As<sub>2</sub>MgMn<sub>3</sub> (P-62m)
functional: r2SCAN meta-GGA
remark: the magnetic order is undecided
largest atomic moment: 4.09 μB
magnetisation: 0.35 T
size of the spin polarisation at Fermi level: 89 %
lead of parallel spins over the best other order: -104 meV per magnetic atom

Ba<sub>3</sub>CoI<sub>2</sub>O<sub>3</sub> (P-6m2)
functional: r2SCAN+U
remark: the magnetic order is undecided
largest atomic moment: 2.60 μB
magnetisation: 0.14 T
lead of parallel spins over the best other order: 0.0 meV per magnetic atom